crystal, space group, system, functional, result
Hf1 O6 Sn1 Sr2, "I4/m, no. 87", "(100) facet, film 8.7 angstroms in thickness", DFT-PBE, mean distance to the nearest neighbour 2.126 Å; distance between the film's outermost nuclei 7.884 Å; shortest distance between two atoms 1.947 Å
C4 Nb1 Zr3, "R-3m, no. 166", "(11-20) facet, film 8.2 angstroms in thickness", DFT-PBE, mean distance to the nearest neighbour 2.212 Å; distance between the film's outermost nuclei 6.495 Å; shortest distance between two atoms 2.085 Å
Ge1 O4 Si1, "Cmmm, no. 65", "(010) facet, film 12.4 angstroms in thickness", DFT-PBE, mean distance to the nearest neighbour 1.818 Å; distance between the film's outermost nuclei 11.77 Å; shortest distance between two atoms 1.716 Å
aluminium chloride, "C2/m, no. 12", "isolated sheet, 2L", PBE+D3(BJ), mean distance to the nearest neighbour 2.332 Å; height between the outermost atoms 8.584 Å; mean spacing of the layers 5.906 Å
Ge1 O4 Sn1, "I4_1md, no. 109", "(110) facet, film 4.7 angstroms in thickness", DFT-PBE, mean distance to the nearest neighbour 1.893 Å; distance between the film's outermost nuclei 4.369 Å; shortest distance between two atoms 1.837 Å
CoB, Pnma, "(001) surface, 3.9 Å film", DFT-PBEsol, mean distance to the nearest neighbour 1.858 Å; distance between the film's outermost nuclei 2.659 Å; shortest distance between two atoms 1.738 Å
chalcopyrite CuGaSe2, I-42d, "(110) surface, 10.0 Å film", DFT-PBE, mean distance to the nearest neighbour 2.405 Å; distance between the film's outermost nuclei 8.794 Å; shortest distance between two atoms 2.343 Å
Ge2BiSbTe5, Cm, "(010) surface, 9.2 Å film", DFT-PBE, mean distance to the nearest neighbour 2.824 Å; distance between the film's outermost nuclei 6.818 Å; shortest distance between two atoms 2.697 Å